{"compound": "MnMo2N3", "space_group": "P4/mmm", "method": "r2SCAN", "maximum atomic magnetic moment μ_max [μB]": 2.20, "μ_0M_s [T]": 0.00, "abs(P(E_F)) [%]": 0.0, "energy advantage of parallel spin alignment over the best alternative arrangement [meV per magnetic atom]": -42.6}
{"compound": "NdO₂", "space_group": "Pa3̄, cubic", "method": "PBE", "crystallographic density D_x [g/cm^3]": 6.08, "formation energy with respect to competing phases [meV per atom]": 395}
{"compound": "CrCoSiP", "space_group": "P2₁, monoclinic", "method": "r2SCAN", "net spin moment [μB/atom]": 0.00}
{"compound": "Li₂MoO₃", "space_group": "C2/m, monoclinic", "method": "r2SCAN+U", "computed electronic band gap [eV]": 1.36}
{"compound": "inverse Heusler Mn₂NiGa", "space_group": "F4̄3m, cubic", "method": "r2SCAN", "formation enthalpy [eV atom⁻¹]": -0.26}
{"compound": "La₂(CN₂)NCl", "space_group": "Cmmm, orthorhombic", "method": "r2SCAN+rVV10", "crystallographic density D_x [g/cm^3]": 4.84, "formation energy with respect to competing phases [meV per atom]": -95, "E_coh per atom [eV atom⁻¹]": 6.20}
{"compound": "NaHgSb", "space_group": "P63/mmc", "method": "HSEsol", "formation enthalpy [eV atom⁻¹]": -0.30}
{"compound": "CoNi₃Pt₄", "space_group": "P4/mmm, tetragonal", "method": "r2SCAN", "cell volume per atom [Å3/atom]": 13.2}